{"compound": "Mo substituting for Ni at the coincidence interface of NiAl(110) with O-terminated α-quartz SiO2(0001)", "system": "one solute atom per 1.74 nm², matched at 15:8 surface cells, rotated by 30°, SiO2 strained by 2.9% and 0.8%", "method": "GGA-PBEsol", "remark": "not checked against measurements; an idealized interface, with no sites tried inside the SiO2; the partner has distorted", "solute binding energy at the most stable site relative to a substitutional site in bulk NiAl, negative if bound [eV]": -0.92}
{"compound": "amorphous Ga-Zn oxide (Ga:Zn = 5:1)", "system": "O atom (of a hydroxyl; neighbours Ga at 1.92 Å (which has 5 O), Ga at 1.95 Å (4 O); H at 0.989 Å; 0.99 Å from the defect) at interstitial H (charge +1; as a hydroxyl; nearest metals Ga at 2.4 Å, Ga at 2.4 Å, Ga at 2.4 Å, Ga at 2.5 Å and Ga at 2.9 Å)", "method": "LAK on r2SCAN geometries", "remark": "such values missed their lab check; a learned potential made the glass", "C_Q (e²qQ/h) of ¹⁷O [MHz]": 5.56, "quadrupole asymmetry parameter η": 0.82}
{"compound": "unsupported (110) slab of rutile GeO2 (space group P42/mnm) containing 6 cation layers", "system": "2×1 cell, bare, 2 Y_Ge + 1 V_O per 36 Å² cell, dopants in the second cation layer", "method": "r2SCAN+rVV10", "remark": "not checked against measurements", "solution energy (taking up bixbyite Y2O3 and giving off rutile GeO2) [eV per Y]": 1.251, "dopant-induced shift in the vacuum-level step ΔE_vac (dopant side minus far side) [eV]": -0.46}
{"compound": "Si2N2O", "space_group": "Cmc21", "system": "Cr on Si's site, charge -1, spin 3/2, about C1 symmetry, nucleus: O with 1 Si at 1.59 Å and 1 Cr at 1.84 Å, 1.84 Å from the atom with the most spin", "method": "r2SCAN on HSE06 geometries", "oxygen-17 quadrupole coupling constant (QCC) [MHz]": -2.75, "site spin magnetisation (Voronoi-cell integration) [electrons]": 0.069}
{"compound": "gas-phase insertion SiH(N(CH3)2)3 + GeH2 → CH3N(CH3)Si(GeH3)(N(CH3)2)N(CH3)CH3", "method": "PW6B95-D3(BJ)//ωB97X-D3(BJ)", "remark": "the same calculation in ωB97M-V missed its lab check on activation energies", "enthalpy of activation at 298 K (singlet pathway, from separated reactants) [kJ/mol]": -48.6}
{"compound": "wurtzite GaN", "space_group": "P63mc", "system": "Fe on Ga's site next to Sc on Ga's site, charge 0, spin 5/2, about C1 symmetry, nucleus: Ga with 4 N at 1.93 to 1.96 Å, 3.24 Å from the atom with the most spin", "method": "PBEsol on HSE06 geometries", "remark": "the isotropic part lacks core polarization", "⁶⁹Ga isotropic hyperfine coupling [MHz]": 11.5, "b(⁶⁹Ga) (axial hf term, A∥ = a + 2b) [MHz]": 1.23}
{"compound": "α-cristobalite SiO2(101) with 4.9 single silanols per nm²", "system": "reaction O-SiMe3* + Zr(NMe2)4 → O-Zr(NMe2)3* + SiMe3(NMe2) (inhibitor's displacement; following O-H* + SiMe3(NMe2) → O-SiMe3* + HNMe2; the grafted Si is bonded to one O of the surface), 1.63 nm² cell", "method": "r2SCAN+rVV10", "remark": "not checked against measurements; a barrierless path may exist; includes a rearrangement after desorption; the saddle may be that of another motion", "energetic span of the reaction path, desorption included (largest rise from any state to a later one) [eV]": 1.80}
{"compound": "gaseous Se(OH)", "system": "name: hydroxoselenium", "method": "binary-encounter-Bethe (BEB) theory on G0W0 levels//ωB97X-D3(BJ)", "remark": "not checked against measurements", "total ionization cross section at an incident electron energy of 70 eV [Å²]": 6.25, "total ionization cross section at an incident electron energy of 100 eV [Å²]": 6.00, "total ionization cross section at an incident electron energy of 200 eV [Å²]": 4.70, "total ionization cross section at an incident electron energy of 500 eV [Å²]": 2.73, "total ionization cross section at an incident electron energy of 1000 eV [Å²]": 1.65}
{"compound": "Si-Cl bond scission by HF in the halogen-etched Si model cluster SiH(SiH3)2-Cl in water", "system": "3 additional explicit water molecules, 1 M etchant, associative mechanism", "method": "LC-ωPBE-D3(BJ)/SMD//B3LYP-D4", "remark": "this method missed its lab check; in ωB97M-V/SMD it lies below a neighboring minimum, so is no barrier from that side", "ΔG‡(TS2, H transfer) measured from the separated reactants at 25 °C [kJ/mol]": 4.5}
{"compound": "CH3CCHCCH3(a) → CH3CCHCCH2(a) + H(a) on the Al-terminated (100) face of NiAl", "method": "harmonic transition-state theory on r2SCAN+rVV10//rev-vdW-DF2", "remark": "the same calculation in rev-vdW-DF2 missed its lab check on barriers", "log10(k1/s⁻¹), forward step, T = 200 °C": 0.8, "log10(k1/s⁻¹), forward step, T = 300 °C": 2.9, "log10(k1/s⁻¹), forward step, T = 400 °C": 4.4, "log10 of the site-normalized backward rate constant in s⁻¹ at unit coverages, 300 °C": 3.9}
{"compound": "decomposition of HCOOH* to CHOH* + O* over Ir(111) in the presence of coadsorbed cyclopentadienyl (Cp) at 1.9 nm⁻²", "system": "periodic surface cell of 1.61 square nanometres", "method": "optB88-vdW//rev-vdW-DF2", "remark": "the same calculation in rev-vdW-DF2 missed its lab check on clean surfaces' barriers; the layer has a lower arrangement that the search missed; the clean surface's cell may differ in width", "difference in gas-referenced transition-state energy between the covered and clean surfaces (covered − clean) [eV]": -0.02}
{"compound": "hydrolysis of the Si–C bond of Si(CH3)(OH)2-CH3 (a low-k organosilicate cluster model) in aqueous solution", "system": "direct reaction in pure water with no adduct, 3 more waters included explicitly, alternative to the lowest route found", "method": "LC-ωPBE-D3(BJ)/SMD//B3LYP-D4", "remark": "this method missed its lab check", "effective activation Gibbs energy at 25 °C (maximum rise above the lowest preceding minimum, reactants included) [kJ/mol]": 220.4}
{"compound": "amorphous 5:1:6 indium-gallium-zinc oxide", "system": "O atom (of a hydroxyl; neighbours Zn at 1.96 Å (which has 4 O), Zn at 1.99 Å (4 O), In at 2.18 Å (4 O); H at 1.008 Å; 1.01 Å from the defect) at interstitial H (charge +1; as a hydroxyl; nearest metals Zn at 2.4 Å, Zn at 2.4 Å, In at 2.6 Å, Ga at 2.7 Å and In at 2.9 Å)", "method": "HSE06 ΔSCF on r2SCAN geometries", "remark": "a learned potential made the glass; without the cell's charged background, about 0.2 eV higher per unit of positive charge", "O 1s core-level shift (CLS) from the mean O binding energy in the pristine film [eV]": 1.98}
{"compound": "sliding vdW homobilayer of GaSe (0° twist, initial stacking AbbA BccB, final stacking AbbA CaaC)", "system": "anion sites in capitals, lowest plane first, at a biaxial strain of -2%", "method": "rev-vdW-DF2", "remark": "the same calculation in r2SCAN+rVV10 missed its lab check; sensitive to the choice of valence shells", "Frenkel–Kontorova width of a shear-type domain wall [nm]": 4.54}
{"compound": "fluorinated anatase TiO2(101), with 5.2 terminal F and 5.2 bridging F per nm², after adsorbing 5.2 HF per nm²", "system": "in-plane supercell area: 1.16 nm2", "method": "HSE06//r2SCAN+rVV10", "remark": "a rebuilt layer, which a real surface needn't reach", "vacuum level shift relative to the unmodified surface, referenced to the electrostatic potential deep in the slab [eV]": -0.47}
{"compound": "thermal atomic layer deposition of NiSi on the mixed Ni/Si-terminated (010) surface of NiSi, indexed with b < a < c, using alternating NiCl2(tmeda) and Si3H8 pulses, NiCl2(tmeda) first", "system": "doses: 10 Pa for 2 s then 100 Pa for 10 s, with 5 s purges, tmeda: tetramethylethylenediamine", "method": "a mean-field microkinetic model on r2SCAN+rVV10//rev-vdW-DF2 (worse than guessing on published processes)", "remark": "this model missed its lab check; growth from the precursor alone may be false; the model has no sink for the precursor's carbon, so any that stays limits growth; some by-products' volatility is assumed; the precursor may be bound too weakly, as this method favours another spin; saturation is unsure, as dense layers rebuild the surface; self-limited growth; the deposit may be partly another silicide or the metal", "net number of Ni atoms deposited per unit area per cycle at 200 °C [atoms/nm²]": 3.2, "net number of Si atoms deposited per unit area per cycle at 200 °C [atoms/nm²]": 3.7}
{"compound": "chlorinated monoclinic HfO2(-111), with 2.3 terminal Cl and 6.9 bridging Cl per nm²", "system": "recoil ejection of HfCl from the surface, kick along the outward normal to the group HfCl as a whole, which has 5 Hf-O and 1 Hf-Cl bonds to the surface and whose Hf lies 2.30 Å below the highest atom, 1.31 nm² cell at 0 K, one trajectory after a recoil of 22.82 eV, the departing fragment being the kicked atoms with any ligands that hung on them, less any that have broken away", "method": "r2SCAN molecular dynamics", "maximum force holding the departing fragment back [eV/Å]": 7.28, "upward displacement of the departing fragment at the peak retarding force [Å]": 2.17}
{"compound": "amorphous 10:1:1 indium-gallium-zinc oxide", "system": "In atom (bonded to 5 O and 1 H; to 6 O without the defect; 2.12 Å from the defect) at an O vacancy with one H 3.1 Å away (charge -1; as H on metal; the missing O was bonded to 4 In; the metals nearest to the vacant site are In at 1.7 Å, In at 1.9 Å, In at 2.2 Å, In at 3.1 Å and In at 3.7 Å)", "method": "r²SCAN", "remark": "such values missed their lab check, which had only other elements; a learned potential made the glass; it may ionize in a larger cell; metals trap two of the electrons, and in HSE06 such forms are almost never as stable as charge +1", "¹¹⁵In NQCC (C_Q) [MHz]": -153, "quadrupole asymmetry parameter η": 0.60}
{"compound": "Cl transfer to the surface (SiH2Cl2* → SiH2Cl* + Cl*) on the Si-terminated CoSi2(111) slab with a preadsorbed Co layer of 5.4 atoms nm⁻²", "system": "periodic surface cell of 1.12 square nanometres", "method": "harmonic transition-state theory on rev-vdW-DF2", "remark": "this method missed its lab check on clean surfaces' barriers; an adsorbed state may be short-lived; it may split as it lands; the barrier may be far too high, as the path may not begin at the reactant's lowest pose; the program warned about an electronic state", "log10(k1/s⁻¹), forward step, T = 200 °C": -7.4, "log10(k1/s⁻¹), forward step, T = 300 °C": -3.9, "log10(k1/s⁻¹), forward step, T = 400 °C": -1.4}
{"compound": "amorphous 2:1:2 indium-gallium-zinc oxide", "system": "O atom (bonded to 3 In and 1 Zn at 1.96 to 2.63 Å), quenched sample no. 6, free of defects", "method": "r2SCAN with semicore states", "remark": "such values missed their lab check; a learned potential made the glass", "C_Q (e²qQ/h) of ¹⁷O [MHz]": 5.01}
{"compound": "amorphous Ga2O3", "system": "Ga atom (bonded to 5 O at 1.82 to 2.21 Å), defect-free, quenched sample 7", "method": "r2SCAN with semicore states", "remark": "such values missed their lab check; a learned potential made the glass; the sign means little, as η is near 1", "C_Q(⁷¹Ga) [MHz]": 17.0}
{"compound": "gaseous SiClBr2", "system": "name: dibromochlorosilyl radical", "method": "binary-encounter-Bethe (BEB) theory on G0W0 levels//ωB97X-D3(BJ)", "remark": "this method missed its lab check", "σ_max (total electron-impact ionization) [Å²]": 14.9}
{"compound": "amorphous 1:1:4 indium-gallium-zinc oxide", "system": "O atom (neighbours Zn at 2.00 Å (which has 4 O), Zn at 2.09 Å (4 O), In at 2.11 Å (5 O), In at 2.20 Å (6 O)), sample 6, generated by quenching, no defect introduced, smeared by 1 eV, energy axis anchored to the peak position measured for ZnO", "method": "r2SCAN with a full core hole", "remark": "such values missed their lab check; a learned potential made the glass", "O K-edge absorption onset at a cross section of 0.25 Mb [eV]": 531.84, "O K-edge absorption centroid position in the 528–548 eV window [eV]": 538.36, "1st peak energy in O K-XANES (of 4 peaks) [eV]": 533.2, "O K-edge XAS peak position (peak 2 of 4) [eV]": 535.9, "photon energy at the 3rd of 4 O K-edge absorption maxima [eV]": 540.5, "O K-edge XAS peak position (4th of 4 peaks) [eV]": 542.8}
{"compound": "β-Si3N4(0001) slab with 6.0 F and 6.0 NH per nm² on its surface", "system": "O atom (bonded to C and Hf; accepting an H bond from N; one of 4 alike) of intact adsorbed Hf(OMe)4, surface concentration Γ = 0.67 nm⁻²", "method": "PBEsol ΔSCF on r2SCAN+rVV10 geometries", "remark": "its lab check passed, but had no case like this; at best metastable, as a reacted form is lower", "binding energy Eb of the oxygen 1s level with respect to the vacuum level of the surface without adsorbates (calibrated to one measured line) [eV]": 536.41}